Calculated properties

According to r2SCAN+rVV10, Fm-3m Al(100) on Pmn21 AgCu2PS4(110), fit 3 (remark: this method failed a lab check: work of separation) has a work of separation (WoS) of 0.796 J/m².